Calculated properties

Q: What does r2SCAN+U shifted to the HSE06 gap give for Ce2SiO4Te [Pbcm]?
A: The direct optical absorption onset E_onset at 1 μm⁻¹ is 2.97 eV, the computed onset–gap separation (E_onset − E_gap) is 0.05 eV, the direct optical absorption onset E_onset at 10 μm⁻¹ is 3.89 eV, the optical absorption coefficient for vertical transitions at a wavelength of 589 nm is 0.00 per μm and the photovoltaic efficiency limit of a 0.5 μm film from direct optical transitions is 4.8 %.

Q: What does DFT (r2SCAN) give for Y2CuGa5 [I4mm]?
A: The imaginary part of the dielectric constant due to interband transitions at 0.5 eV is 40, the imaginary part of the dielectric constant due to interband transitions at 0.75 eV is 38, the imaginary part of the dielectric constant due to interband transitions at 1 eV is 52, the imaginary part of the dielectric constant due to interband transitions at 1.25 eV is 42, the imaginary part of the dielectric constant due to interband transitions at 1.5 eV is 42 and the imaginary part of the dielectric constant due to interband transitions at 2 eV is 34.